{"compound": "HfO5Y2", "space_group": "C2/c", "method": "HSE06", "remark": "without LO-TO splitting", "top zone-centre optical mode [cm-1]": 719}
{"compound": "pyrochlore O7Sc2Si2", "method": "r2SCAN", "remark": "without LO-TO splitting", "top zone-centre optical mode [cm-1]": 879}